formula	space group	method	energy of mixing from In2PbBr2I2 and Tl2PbBr2I2 in the C2/m structure [meV/atom]
TlInPbBr2I2	Cm	r²SCANh	-1.258